First-principles data

- rhombohedral N8Nb3Ti4Zr (No. 160), 5 GPa: DFT-PBEsol computed band gap 0.00 eV